DFT results

[r2SCAN+rVV10] CHF3 adsorbed on Si(100)-(2×1), with one Cl on each dimer atom, coverage 0.85 per nm², intact: shortest nonbonded distance from adsorbate H to surface Cl = 2.97 Å, largest change in C-F bond length on adsorption = 0.002 Å, largest change in C-H bond length on adsorption = 0.000 Å